DFT results

subsurface N_i in TiSi2(111) (C54 phase, Si termination), axes a < b < c, the most weakly bound atom of an adsorbed layer of 4.4 N atoms/nm² (3 per cell), with the others left on the surface, most stable site 2.15 to 4.3 Å deep / r²SCAN+rVV10 on rescaled rev-vdW-DF2 geometries (remark: the same calculation in rev-vdW-DF2 missed its lab check on pure metals; the clean surface is partly reconstructed) / ΔE relative to on-surface N 1.87 eV
subsurface interstitial N under the Ir(111) surface, the most weakly bound atom of an adsorbed layer of 10.3 N atoms/nm² (6 per cell), with the others left on the surface, most stable site 2.15 to 4.3 Å deep / RPBE on rescaled rev-vdW-DF2 geometries (remark: the same calculation in rev-vdW-DF2 missed its lab check on pure metals; reference state: metastable, as a structure with two adatoms bonded lies lower) / ΔE relative to on-surface N 1.63 eV
N absorbed interstitially just under the (0001) surface of Ru, N coverage 5.2 atoms/nm² (3 per cell), most weakly bound atom at its most stable site 2.15–4.3 Å below the surface, the rest staying adsorbed / r²SCAN+rVV10 on rescaled rev-vdW-DF2 geometries (remark: the same calculation in rev-vdW-DF2 missed its lab check on pure metals) / ΔE relative to on-surface N 2.28 eV
subsurface interstitial N under the Al/Sc-terminated Al3Sc(111) surface, the most weakly bound atom of an adsorbed layer of 4.6 N atoms/nm² (4 per cell), with the others left on the surface, most stable site 2.15 to 4.3 Å deep / RPBE on rescaled rev-vdW-DF2 geometries (remark: the same calculation in rev-vdW-DF2 missed its lab check on pure metals) / ΔE relative to on-surface N 0.60 eV
subsurface interstitial N under the Al-terminated RuAl(100) surface, the most weakly bound atom of an adsorbed layer of 9.8 N atoms/nm² (7 per cell), with the others left on the surface, most stable site up to 2.15 Å deep / BEEF-vdW on rescaled rev-vdW-DF2 geometries (remark: the same calculation in rev-vdW-DF2 missed its lab check on pure metals) / ΔE relative to on-surface N 1.43 eV
subsurface interstitial N under the Al-terminated θ-CuAl2(001) surface, the most weakly bound atom of an adsorbed layer of 5.5 N atoms/nm² (4 per cell), with the others left on the surface, most stable site up to 2.15 Å deep / RPBE on rescaled rev-vdW-DF2 geometries (remark: the same calculation in rev-vdW-DF2 missed its lab check on pure metals; a whole plane shifted sideways, so it may depend on the slab's size) / ΔE relative to on-surface N 0.78 eV
N absorbed interstitially just under the (110) surface of W, N adlayer at 5.3 at./nm² (3 at./cell), most weakly held atom buried at its energetically preferred site no more than 2.15 Å down, rest of the layer still on the surface / rev-vdW-DF2 (remark: this method missed its lab check on pure metals) / ΔE relative to on-surface N 1.80 eV
N absorbed interstitially just under the (111) surface of Pt, N coverage 4.2 atoms/nm² (2 per cell), most weakly bound atom at its most stable site 2.15–4.3 Å below the surface, the rest staying adsorbed / RPBE on rescaled rev-vdW-DF2 geometries (remark: the same calculation in rev-vdW-DF2 missed its lab check on pure metals; reference state: metastable, as a structure with two adatoms bonded lies lower) / ΔE relative to on-surface N 1.11 eV
N absorbed interstitially just under the (111) surface of Rh, N adlayer at 10.6 at./nm² (6 at./cell), most weakly held atom buried at its energetically preferred site no more than 2.15 Å down, rest of the layer still on the surface / r²SCAN+rVV10 on rescaled rev-vdW-DF2 geometries (remark: the same calculation in rev-vdW-DF2 missed its lab check on pure metals; the slab may have a lower magnetic state; reference state: metastable, as a structure with two adatoms bonded lies lower) / ΔE relative to on-surface N -0.18 eV